Calculated properties

compound & symmetry & functional & result \\
\hline
Ti$_5$Ge$_3$ & #193 & r2SCAN meta-GGA & 300 K resistivity of 8-nm-wide square nanowires from r2SCAN, corrected for spin-orbit interaction where applicable 46.1 uOhm cm; τ$_{Drude}$ (300 K, r2SCAN, SOC-corrected where applicable) 15.3 fs; phonon-limited resistivity at 77 K from the Ziman formula (r2SCAN, including any spin-orbit correction) 6.84 uOhm cm; plasma energy ħω_p calculated with r2SCAN, including any SOC shift 2.38 eV; phonon-limited TCR at 300 K (r2SCAN, including any SOC correction) 0.381 % per K; maximum-to-minimum directional resistivity ratio 2.02 \\
yttrium dodecaboride & #225 & r2SCAN meta-GGA & 300 K resistivity of 8-nm-wide square nanowires from r2SCAN, corrected for spin-orbit interaction where applicable 21.6 uOhm cm; τ$_{Drude}$ (300 K, r2SCAN, SOC-corrected where applicable) 19.2 fs; resistivity due to phonon scattering at 77 K, calculated with Ziman's formula 0.57 uOhm cm; plasma energy ħω_p calculated with r2SCAN, including any SOC shift 5.36 eV; phonon-limited TCR at 300 K (r2SCAN, including any SOC correction) 0.499 % per K; r2SCAN electrical resistivity anisotropy ratio (max/min, including any SOC correction) 1.00 \\
TiV$_5$C$_6$ & #12 & r2SCAN meta-GGA & 300 K resistivity of 8-nm-wide square nanowires from r2SCAN, corrected for spin-orbit interaction where applicable 52.9 uOhm cm; τ$_{Drude}$ (300 K, r2SCAN, SOC-corrected where applicable) 4.7 fs; phonon-limited resistivity at 77 K from the Ziman formula (r2SCAN, including any spin-orbit correction) 4.25 uOhm cm; plasma energy ħω_p calculated with r2SCAN, including any SOC shift 4.79 eV; phonon-limited TCR at 300 K (r2SCAN, including any SOC correction) 0.424 % per K; maximum-to-minimum directional resistivity ratio 1.39 \\
LaCu$_2$Ge$_2$ & #139 & r2SCAN meta-GGA & 300 K resistivity of 8-nm-wide square nanowires from r2SCAN, corrected for spin-orbit interaction where applicable 25.7 uOhm cm; τ$_{Drude}$ (300 K, r2SCAN, SOC-corrected where applicable) 12.8 fs; phonon-limited resistivity at 77 K from the Ziman formula (r2SCAN, including any spin-orbit correction) 2.70 uOhm cm; plasma energy ħω_p calculated with r2SCAN, including any SOC shift 5.08 eV; relative temperature coefficient of the electron-phonon resistivity, d(ln ρ)/dT, at 300 K 0.354 % per K; r2SCAN electrical resistivity anisotropy ratio (max/min, including any SOC correction) 1.26 \\